DFT results

At the DD-PBE0 on HSE06 geometries level, the point defect O_N in sinoite (disilicon dinitride oxide) (charge 0, spin 1/2, about C1 symmetry, nucleus: O with 2 Si at 1.62 to 1.63 Å, 1.62 Å from the atom with the most spin) (remark: this charge is never the stable one) shows a ¹⁷O isotropic hyperfine coupling constant of -38.0 MHz, an axial component of the ¹⁷O hyperfine tensor, (A∥ − A_iso)/2 of -14.5 MHz, a CQ(¹⁷O) of -4.46 MHz and an atomic spin population (Voronoi partitioning) of 0.086 electrons. According to HSE, interstitial O in alpha-quartz SiO2 [P3221] (charge -1, spin 1/2, about C1 symmetry, nucleus: O with 2 Si at 1.59 to 1.62 Å, 4.45 Å from the atom with the most spin) has a ¹⁷O isotropic hyperfine coupling constant of -8.30 MHz, an axial component of the ¹⁷O hyperfine tensor, (A∥ − A_iso)/2 of -2.23 MHz, a CQ(¹⁷O) of -5.92 MHz, a η of 0.04, an atomic spin population (Voronoi partitioning) of 0.012 electrons and a l = 0 projected spin population in the atom's PAW sphere of 0.001 electrons. At the DD-PBE0 on HSE06 geometries level, a vacancy of Ga next to a vacancy of O in InGaZnO4 [P2/m] (Ga and Zn ordered in rows, charge 0, spin 1/2, on the O site with 2 Ga and 2 Zn at a mean 1.99 Å, about C1 symmetry, nucleus: O with 2 Ga at 1.88 to 2.17 Å and 2 Zn at 1.99 to 2.00 Å, 2.55 Å from the atom with the most spin) shows a ¹⁷O isotropic hyperfine coupling constant of -22.3 MHz, an axial component of the ¹⁷O hyperfine tensor, (A∥ − A_iso)/2 of -13.4 MHz and an atomic spin population (Voronoi partitioning) of 0.075 electrons. According to r²SCAN on HSE06 geometries, the point defect Co_Zn in B4 zinc(II) oxide (charge 0, spin 3/2, about C3v symmetry, nucleus: O with 4 Zn at 1.97 to 1.98 Å, 3.22 Å from the atom with the most spin) (remark: in a test radical the isotropic part was over 25% off the all-electron value) has a ¹⁷O isotropic hyperfine coupling constant of -0.15 MHz and an axial component of the ¹⁷O hyperfine tensor, (A∥ − A_iso)/2 of -0.36 MHz.